Calculated properties

compound	system	method	remark	result
HfF4(100) + 1 HfF4 unit	reaction Hf* + 4 F* + 3 HCl(g) → HfFCl3(g) + 3 HF(g) at the added Hf atom (originally bonded to 6 F), surface area of 1.52 nm² per cell	r²SCAN+rVV10	this method missed its lab check on which materials etch	overall reaction energy per atom removed 2.68 eV
Mn at the Σ5 (210)[001] symmetric tilt grain boundary in fcc Cu	1.17 solute atoms per nm²	r2SCAN meta-GGA	this method missed its lab check	segregation energy from its most stable site in bulk Cu (negative if bound) (most stable site) -0.30 eV